Calculated properties

When NaCrP2S7 (C2) (+1.2% biaxial strain in the (001) plane) is calculated with PET-OMat-S (machine-learned potential), the E_strain is 1.363 meV per atom and the direction-averaged in-plane stress σ_ip (positive for tension) is 0.711 GPa.

When AlGaN2 (Pmn2_1, no. 31) (+1.5% biaxial strain in the (100) plane) is calculated with MACE-MPA-0 (machine-learned potential), the E_strain is 5.633 meV per atom and the direction-averaged in-plane stress σ_ip (positive for tension) is 5.362 GPa.

When V2Ti5C2N5 (R3m, no. 160) (+1.5% biaxial strain in the (0001) plane) is calculated with PET-OMAD-S (machine-learned potential), the E_strain is 6.399 meV per atom and the direction-averaged in-plane stress σ_ip (positive for tension) is 7.335 GPa.

We ran SevenNet-0 (machine-learned potential) on Fe4AsP (P4mm, no. 99) (-2.4% biaxial strain in the (001) plane) and found that its E_strain is 7.765 meV per atom and its direction-averaged in-plane stress σ_ip (positive for tension) is -4.458 GPa.

We ran WC on NbTaAl2O8 (Cm, no. 8) (+1.5% biaxial strain in the (001) plane) and found that its E_strain is 6.285 meV per atom and its direction-averaged in-plane stress σ_ip (positive for tension) is 5.509 GPa.

We ran r2SCAN on Ba2LaSbO6 (R-3) (+0.75% shear strain between [1-100] and [11-20]) and found that its E_strain is 0.104 meV per atom and its shear stress τ is 0.332 GPa.

When a sheet of C (+2.4% biaxial strain in its plane) is calculated with PBEsol, the E_strain is 37.11 meV per atom and the average in-plane stress σ_2D (+ tensile, − compressive) is 9.028 N/m.

We ran rigid-ion Morse (force field) on BaSrTi2O6 (P4/mmm) (+1.5% biaxial strain in the (100) plane, other dimensions held) and found that its E_strain is 6.052 meV per atom and its direction-averaged in-plane stress σ_ip (positive for tension) is 4.986 GPa.

We ran SCAN on Ge5Si (P-3m1) (-2% biaxial strain in the (0001) plane) and found that its E_strain is 11.25 meV per atom and its direction-averaged in-plane stress σ_ip (positive for tension) is -4.471 GPa.

We ran r2SCAN on HgCd2SeTe2 (P3m1, no. 156) (+0.75% biaxial strain in the (0001) plane) and found that its E_strain is 0.657 meV per atom and its direction-averaged in-plane stress σ_ip (positive for tension) is 0.523 GPa.

We ran SevenNet-l3i5 (machine-learned potential) on Ga4P3As (P-4m2, no. 115) (-2.4% biaxial strain in the (001) plane, other dimensions held) and found that its E_strain is 12.61 meV per atom and its direction-averaged in-plane stress σ_ip (positive for tension) is -4.118 GPa.

We ran r2SCAN on In7Cu2Ag2Au (P2, no. 3) (-3% biaxial strain in the (001) plane, other dimensions held) (remark: doubtful) and found that its E_strain is 21.57 meV per atom.